Computed values

| formula | symmetry | case | theory | remark | result |
|---|---|---|---|---|---|
| Hf2Nb2Zn | I4/mmm, tetragonal | (110) slab, 4.7 Å film | HSE06 | - | calculated bandgap energy 0.00 eV |
| Mg3Hf2 | R-3m, rhombohedral | (11-20) slab, 7.9 Å film | PBEsol | - | calculated bandgap energy 0.00 eV |
| Li3AlGa2O6 | Cm, monoclinic | neutral missing O atom (site 3 of 4), 36-atom cell | HSE06 | - | calculated maximum bandgap in the neighbourhood of the Fermi energy 3.080 eV; calculated gap between the highest occupied and lowest unoccupied levels 3.080 eV |
| CoOs3Ga | Cm | - | r2SCAN | - | V/N 13.3 Å3/atom |
| Pt2InGa3 | Pn-3m | - | PET-OMat-S (machine-learned potential) | - | B_0 82 GPa |
| ScCu6Si2 | P4/mmm | neutral Si-on-Cu antisite (12-fold site), 36-atom cell | SG4 | - | near-Fermi-level density of states (DOS, window half-width ≈ 0.4 eV) 0.327 states/eV per atom |
| LaRh4Sn6 | I-42m | (001) surface, 14.4 Å film | r2SCAN | - | near-Fermi-level density of states (DOS, window half-width ≈ 0.2 eV) 0.516 states/eV per atom |
| Zr3N | R-3c, rhombohedral | (10-10) slab, 8.1 Å film | HSEsol | - | near-Fermi-level density of states (DOS, window half-width ≈ 0.2 eV) 0.551 states/eV per atom |
| LiCrSe2 | R-3m, rhombohedral | (11-20) slab, 3.7 Å film | r2SCAN | - | average nearest-neighbor distance 2.435 Å; film thickness (nucleus to nucleus) 2.302 Å; minimum atomic pair distance r_min 2.399 Å |
| MoMnFeAl | F-43m, cubic | (110) slab, 8.2 Å film | r2SCAN | doubtful | total magnetic moment per atom 1.17 μ_B/atom |
| IrPt | P4/nmm, tetragonal | (100) slab, 6.8 Å film | PBEsol | - | near-Fermi-level density of states (DOS, window half-width ≈ 0.2 eV) 1.477 states/eV per atom |
| Hf3Sn2Se5Te5 | P1, triclinic | neutral Te interstitial, 30-atom cell, from the pure elements | OFR2 | doubtful: it includes the strain energy of another functional's geometry | defect formation enthalpy ΔH_f 1.10 eV |
| Fe3Ni4 | Immm | (110) surface, 10.1 Å film | LDA | - | near-Fermi-level density of states (DOS, window half-width ≈ 0.2 eV) 0.983 states/eV per atom; DOS spin polarization near E_F -65.37 %; largest on-site spin moment 2.871 μ_B |
| Sr2CaV2O7 | Amm2 | - | r2SCAN | doubtful: the cell and its end members may not have kept one structure | mixing enthalpy with respect to I4/mmm Sr3V2O7 and I4/mmm Ca3V2O7 10.28 meV per atom |
| ordered Ta0.375Nb0.625N | P-6m2, hexagonal | - | PET-OMAD-S (machine-learned potential) | - | B_0 302 GPa |
| CoPtNi2Si5 | P3m1, trigonal | (11-20) slab, 3.7 Å film | r2SCAN+rVV10 | - | total magnetic moment per atom 0.19 μ_B/atom |